Calculated properties

r2SCAN gives the (100) facet of GeLaNPd (P4/nmm) (3.9 Å thick) (remark: doubtful) a density of states within about 0.2 eV of the Fermi level of 0.344 states/eV per atom.
r2SCAN predicts that the (001) surface of Sr5Sn2 (C2/c) (4.2 Å film) has an electron affinity of 2.02 eV.
AM05 predicts that the (001) surface of YScSi (I4/mmm) (7.6 Å film) has a calculated band gap of 0.00 eV.
LDA predicts that a neutral N vacancy (site 3 of 5) in In4GaN5 (R3m) (30-atom cell) (remark: doubtful) has a net spin moment of the cell of 0.000 μB and a largest spin moment on one atom of 0.000 μB.
MACE-MPA-0 (machine-learned potential) predicts that BaGe2Pd (R-3m) has a lowest optical phonon at the zone centre (negative if imaginary) of 82.90 cm⁻¹.
MS-B86bl predicts that vanadium monosulfide (Pnma) (remark: doubtful: it includes the strain energy of another functional's geometry) has an energy of formation of -0.83 eV/atom. In the lab, VS (phase not stated) shows a formation enthalpy of -188 kJ/mol (298 K).
OFR2 predicts that the point defect Ta_Y (13-fold site) in AuIr3Y4 (P4/mmm) (dopant: Ta, 12.5%) has a density of states within about 0.4 eV of the Fermi level of 0.593 states/eV per atom.
r2SCAN predicts that the point defect Ni_Si^× (9-fold site) in MoNi2Si3 (Pmc2_1) (periodic cell with 24 atoms) has a mean outward shift of the defect site's first shell of neighbours of 0.003 Å and a largest shift of a host atom of 0.291 Å.
PBEsol+DMFT gives the (11-20) surface of V4AuAsN2 (P-6m2) (4.5 Å film) a calculated band gap of 0.00 eV.
r2SCAN predicts that a 2D slab of MoS3SeTa (Cm) (3 ML) has a density of states within about 0.2 eV of the Fermi level of 0.476 states/eV per atom.
LDA gives HfZrTi2Sn2S12 (P1) (remark: doubtful: it includes the strain energy of another functional's geometry) an energy of mixing from HfTiSnS6 and ZrTiSnS6 in the Cm structure of 0.146 meV/atom.
TASK gives the (10-10) facet of H6HfK2 (P-62m) (5.4 Å thick) an ionization energy of 3.52 eV.
HSE06 gives FeNiSi2Zr (I-4m2) (remark: doubtful: it includes the strain energy of another functional's geometry) an energy of formation of -0.55 eV/atom.
LDA gives the point defect I_Te (site 5 of 6) in ordered Cd0.375Zn0.625Te (Pmm2) (1 out of 16) (remark: doubtful: it includes the strain energy of another functional's geometry) a substitution energy of 0.46 eV.
HSE06+D3(BJ) gives vanadium incorporated on the sulfur sublattice in sulfur trioxide (P2_1/c) (1 out of 8) (remark: doubtful: it includes the strain energy of another functional's geometry) a substitution energy of -1.64 eV.
LDA predicts that ordered Mg0.5Zn1.5SnO4 (Imm2) has a calculated widest gap near the Fermi level of 1.233 eV and a calculated gap between filled and empty levels of 1.233 eV.